Computed values

Calculations on A-site-ordered perovskite YCu$_{3}$Co$_{4}$O$_{12}$ with hybrid DFT (HSE06) yield a calculated band-gap energy of 2.19 eV.

Calculations on Y$_{5}$Mn$_{2}$Bi (I4/mcm, No. 140) with DFT (r2SCAN) yield an average Bader volume per Y atom of 21.3 Å^3, an average Bader volume per Mn atom of 33.1 Å^3 and an average Bader volume per Bi atom of 44.5 Å^3.

With DFT (r2SCAN), we obtain for Sr$_{2}$CoPtN (P4/mmm, No. 123) a modulus of rigidity of 40.4 GPa, a Young's modulus (Y) of 103 GPa, a transverse contraction ratio of 0.28, a D$_{calc}$ of 7.28 g/cc, a hydrostatic bulk modulus of 75.5 GPa and a Ranganathan–Ostoja-Starzewski anisotropy index of 1.4.

With DFT (r2SCAN), we obtain for Hf$_{2}$NiB$_{2}$ (Cmmm, No. 65) a closest B–B contact distance of 1.83 Å, a d$_{NN}$(Ni–B) of 2.37 Å and a d$_{NN}$(Hf–B) of 2.48 Å.

With DFT (r2SCAN), we obtain for Ti$_{2}$NbAlB$_{8}$ (P6/mmm, No. 191) an average Bader volume per Ti atom of 8.4 Å^3, an average Bader volume per Nb atom of 11.3 Å^3, an average Bader volume per Al atom of 4.2 Å^3 and an average Bader volume per B atom of 9.0 Å^3.

Calculations on BaPbBr$_{2}$F$_{2}$ (P4mm, No. 99) with DFT (r2SCAN) yield an average Bader volume per Ba atom of 24.0 Å^3, an average Bader volume per Pb atom of 22.4 Å^3, an average Bader volume per Br atom of 34.5 Å^3 and an average Bader volume per F atom of 13.9 Å^3.

With r²SCAN+rVV10, we obtain for cubic Cs2KZrCl6 (Fm-3m) a Cs 5p orbital occupancy per atom of 6.0, a band center ε_5p − E$_{VBM}$ of occupied Cs states of -10.14 eV, a K 3p orbital occupancy per atom of 5.8, a band center ε_3p − E$_{VBM}$ of occupied K states of -14.92 eV, a Zr 4d orbital occupancy per atom of 2.3 and a band center ε_4d − E$_{VBM}$ of occupied Zr states of -4.11 eV.

Calculations on TlPb2InBr6 (R3) with hybrid DFT (HSE06) yield a calculated band-gap energy of 3.32 eV.

With r²SCAN + spin-orbit coupling, we obtain for La$_{2}$CuSbS$_{5}$ (Cmc2$_{1}$, No. 36) a hole-band spin splitting of 23 meV and a spin splitting of the conduction band of 43 meV.

Calculations on Rb2Mo3O9(SeO3) (P63) with DFT (r2SCAN) yield a basal-plane hole effective mass of 34 mₑ and a c-axis hole effective mass of 18 mₑ.

Calculations on TmAgP2Se6 (P-31c) with r²SCAN+rVV10 yield a m$_{e}$* (∥ ab) of 1.1 mₑ and an effective mass of electrons along the crystallographic c axis of 4.9 mₑ.

Calculations on Sc4Os7Ge6 (Im-3m) with DFT (r2SCAN) yield a density of states at the Fermi level of 0.87 per eV per atom.

Calculations on Li3Mg2USe6 (C2/m) with DFT (r2SCAN) yield a d$_{NN}$(Mg–Se) of 2.75 Å, a d$_{NN}$(U–Se) of 2.75 Å and a d$_{NN}$(Li–Se) of 2.77 Å.

Calculations on LiCaWF$_{8}$ (I$\bar{4}$, No. 82) with r²SCAN+U yield an electron density-of-states effective mass of 5.7 mₑ, an effective conduction band density of states (300 K) of 3.5e+20 per cm³, an energy offset of the next same-spin conduction band of 1.35 eV, a spin splitting between the conduction band edges of 0.47 eV, a hole effective mass m$_{p}$* of 23 mₑ and a hole DOS mass m$_{dh}$ of 14 mₑ.

Calculations on TlBi$_{2}$NpO$_{8}$ (C2/m, No. 12) with r²SCAN shifted to the HSE06 gap yield a static refractive index n(0) of 2.47, an ε$_{∞}$ of 6.09, a real part of the complex refractive index at 589 nm of 3.22, a zero-frequency electronic birefringence Δn(0) of 0.321, a birefringence at a wavelength of 589 nm of 1.126 and a lowest photon energy with direct absorption coefficient α$_{dir}$ ≥ 1 μm⁻¹ of 2.12 eV.

Calculations on BaMg$_{4}$In$_{8}$ (I4/mmm, No. 139) with DFT (r2SCAN) yield a magnitude of C$_{Q}$(Mg) of 1.37 MHz and a highest NQR transition frequency for Mg of 0.404 MHz.

Calculations on C$_{4}$H$_{6}$N$_{2}$OS (P2$_{1}$2$_{1}$2$_{1}$, No. 19) with r²SCAN+rVV10 yield a zz component of the O electric-field-gradient tensor in its principal axis system of 16.5 ×10²¹ V/m², a η$_{Q}$(O) of 0.27, a magnitude of C$_{Q}$(O) of 10.2 MHz, a highest NQR transition frequency for O of 3.01 MHz, a zz component of the S electric-field-gradient tensor in its principal axis system of -19.8 ×10²¹ V/m² and a η$_{Q}$(S) of 0.25.

With DFT (r2SCAN), we obtain for LiZrPdTl (F-43m) a distance to the convex hull of 17 meV per atom, an atomization energy per atom of 3.82 eV/atom, a D$_{calc}$ of 9.69 g/cc and a formation enthalpy with spin-orbit coupling of -0.482 eV/atom.

Calculations on Na$_{2}$ZrMo$_{3}$O$_{12}$ (C2/c, No. 15) with r²SCAN shifted to the HSE06 gap yield a static refractive index n(0) of 2.12, an ε$_{∞}$ of 4.50, a real part of the complex refractive index at 589 nm of 2.19, a zero-frequency electronic birefringence Δn(0) of 0.079, a birefringence at a wavelength of 589 nm of 0.087 and an Abbe number V$_{d}$ of 24.

With DFT (r2SCAN), we obtain for NiPt$_{3}$Al$_{2}$ (Cmmm, No. 65) a R(450 nm) of 55 %, a R(550 nm) of 64 %, a R(633 nm) of 60 % and a R(650 nm) of 60 %.

Calculations on Ca$_{2}$In$_{3}$Ga$_{2}$ (C2/m, No. 12) with DFT (r2SCAN) yield a real permittivity ε′ at 633 nm of -14 and an imaginary dielectric function ε$_{2}$(633 nm) of 27.

With DFT (r2SCAN), we obtain for BaSr2Fe2N4 (Immm) a linear pressure coefficient of E$_{g}$ of -26.8 meV/GPa, a calculated band-gap deformation potential dE_g/d ln V of 1.94 eV, a calculated direct-gap volume deformation potential a$_{V}$ of 1.99 eV, a log-log slope of magnetic moment versus volume of 0.51 and a hydrostatic bulk modulus of 72.2 GPa.

Calculations on Ti2VAl (P4/mmm) with DFT (r2SCAN) yield a bulk resistivity times mean free path along the axis where the product is largest of 20.1 ×10⁻¹⁶ Ω m².

With r²SCAN+rVV10, we obtain for MgIn$_{6}$Cl$_{8}$ (R$\bar{3}$, No. 148) a d$_{NN}$(Mg–Cl) of 2.49 Å and a d$_{NN}$(In–Cl) of 2.82 Å.